{"formula": "diffusion of the pair of substitutional Ag and a vacancy on Si sites along the (112)[1-10] symmetric tilt grain boundary in C11b WSi2", "xc": "DFT (r2SCAN)", "remark": "not checked against measurements", "segregation energy referenced to the identical defect in bulk WSi2 (negative values favor segregation) [eV]": -2.46}